CsRb5BaSi8O20 (space group Pm), temperature: 300 by r2SCAN -> lattice thermal conductivity in its best direction at 300 K by the Boltzmann equation in r2SCAN 0.54 W/(m K), mean lattice thermal conductivity with one isotope of each element at 300 K by the Boltzmann equation in r2SCAN 0.50 W/(m K), share of the heat-carrying phonons' scattering that is by four-phonon collisions at 300 K by the Boltzmann equation in r2SCAN 20.0 %, free path beyond which half of the heat is carried at 300 K by the Boltzmann equation in r2SCAN 1.4 nm, lattice thermal conductivity along a at 300 K by the Boltzmann equation in r2SCAN 0.49 W/(m K), lattice thermal conductivity along b at 300 K by the Boltzmann equation in r2SCAN 0.54 W/(m K)
Sc10O6Se9 (space group P-1), temperature: 300 by r2SCAN+rVV10 -> lattice thermal conductivity in its best direction at 300 K by the Boltzmann equation in r2SCAN 3.00 W/(m K), mean lattice thermal conductivity with one isotope of each element at 300 K by the Boltzmann equation in r2SCAN 2.83 W/(m K), share of the heat-carrying phonons' scattering that is by four-phonon collisions at 300 K by the Boltzmann equation in r2SCAN 5.8 %, free path beyond which half of the heat is carried at 300 K by the Boltzmann equation in r2SCAN 48.8 nm, lattice thermal conductivity along a at 300 K by the Boltzmann equation in r2SCAN 2.92 W/(m K), lattice thermal conductivity along b at 300 K by the Boltzmann equation in r2SCAN 2.88 W/(m K)
LaScPd2Bi2 (space group R3m), temperature: 300 by r2SCAN -> lattice thermal conductivity in its best direction at 300 K by the Boltzmann equation in r2SCAN 3.23 W/(m K), mean lattice thermal conductivity with one isotope of each element at 300 K by the Boltzmann equation in r2SCAN 2.86 W/(m K), share of the heat-carrying phonons' scattering that is by four-phonon collisions at 300 K by the Boltzmann equation in r2SCAN 12.0 %, free path beyond which half of the heat is carried at 300 K by the Boltzmann equation in r2SCAN 41.9 nm, lattice thermal conductivity along a at 300 K by the Boltzmann equation in r2SCAN 3.23 W/(m K), lattice thermal conductivity along b at 300 K by the Boltzmann equation in r2SCAN 3.23 W/(m K)
TaIrSn (space group F-43m), temperature: 300 by r2SCAN+rVV10 -> lattice thermal conductivity in its best direction at 300 K by the Boltzmann equation in r2SCAN 22.89 W/(m K), mean lattice thermal conductivity with one isotope of each element at 300 K by the Boltzmann equation in r2SCAN 23.34 W/(m K), share of the heat-carrying phonons' scattering that is by four-phonon collisions at 300 K by the Boltzmann equation in r2SCAN 4.0 %, free path beyond which half of the heat is carried at 300 K by the Boltzmann equation in r2SCAN 67.9 nm, lattice thermal conductivity along a at 300 K by the Boltzmann equation in r2SCAN 22.89 W/(m K), lattice thermal conductivity along b at 300 K by the Boltzmann equation in r2SCAN 22.89 W/(m K)
AgAl2SbTe2 (space group I-4m2), temperature: 300 by r2SCAN+rVV10 -> lattice thermal conductivity in its best direction at 300 K by the Boltzmann equation in r2SCAN 3.78 W/(m K), mean lattice thermal conductivity with one isotope of each element at 300 K by the Boltzmann equation in r2SCAN 2.99 W/(m K), share of the heat-carrying phonons' scattering that is by four-phonon collisions at 300 K by the Boltzmann equation in r2SCAN 27.3 %, free path beyond which half of the heat is carried at 300 K by the Boltzmann equation in r2SCAN 25.5 nm, lattice thermal conductivity along a at 300 K by the Boltzmann equation in r2SCAN 3.78 W/(m K), lattice thermal conductivity along b at 300 K by the Boltzmann equation in r2SCAN 3.78 W/(m K)
La2Pt2O7 (space group Fd-3m), temperature: 300 by r2SCAN -> lattice thermal conductivity in its best direction at 300 K by the Boltzmann equation in r2SCAN 12.39 W/(m K), mean lattice thermal conductivity with one isotope of each element at 300 K by the Boltzmann equation in r2SCAN 12.43 W/(m K), share of the heat-carrying phonons' scattering that is by four-phonon collisions at 300 K by the Boltzmann equation in r2SCAN 5.0 %, free path beyond which half of the heat is carried at 300 K by the Boltzmann equation in r2SCAN 138.3 nm, lattice thermal conductivity along a at 300 K by the Boltzmann equation in r2SCAN 12.39 W/(m K), lattice thermal conductivity along b at 300 K by the Boltzmann equation in r2SCAN 12.39 W/(m K)
Pb7Bi4Te11Se2 (space group P-1), temperature: 300 by r2SCAN+rVV10 -> lattice thermal conductivity in its best direction at 300 K by the Boltzmann equation in r2SCAN 0.73 W/(m K), mean lattice thermal conductivity with one isotope of each element at 300 K by the Boltzmann equation in r2SCAN 0.65 W/(m K), share of the heat-carrying phonons' scattering that is by four-phonon collisions at 300 K by the Boltzmann equation in r2SCAN 8.3 %, free path beyond which half of the heat is carried at 300 K by the Boltzmann equation in r2SCAN 23.7 nm, lattice thermal conductivity along a at 300 K by the Boltzmann equation in r2SCAN 0.68 W/(m K), lattice thermal conductivity along b at 300 K by the Boltzmann equation in r2SCAN 0.64 W/(m K)
BeHfO3 (space group R-3c), temperature: 300 by r2SCAN -> lattice thermal conductivity in its best direction at 300 K by the Boltzmann equation in r2SCAN 19.19 W/(m K), mean lattice thermal conductivity with one isotope of each element at 300 K by the Boltzmann equation in r2SCAN 18.82 W/(m K), share of the heat-carrying phonons' scattering that is by four-phonon collisions at 300 K by the Boltzmann equation in r2SCAN 3.9 %, free path beyond which half of the heat is carried at 300 K by the Boltzmann equation in r2SCAN 92.4 nm, lattice thermal conductivity along a at 300 K by the Boltzmann equation in r2SCAN 18.45 W/(m K), lattice thermal conductivity along b at 300 K by the Boltzmann equation in r2SCAN 18.45 W/(m K)